Computed values

InGaZnO4 quenched into the amorphous state at 3 K ps⁻¹, O atom (bonded to 1 In, 1 Ga and 1 Zn; 3.23 Å from the defect) at interstitial H (charge -1; as H on metal; nearest metals In at 1.8 Å, Zn at 1.9 Å, Zn at 2.1 Å, Zn at 2.3 Å and In at 3.2 Å)
functional: HSE06 on r²SCAN geometries
remark: such values missed their lab check; a learned potential made the glass; usually not the lowest form at this charge; includes a lasting rearrangement of the glass
¹⁷O quadrupolar coupling constant C_Q: 3.41 MHz